Within DFT-r2SCAN, Zn2Ti2SnO8 in C2/m is found to have an average volume per atom of 11.6 Å3/atom.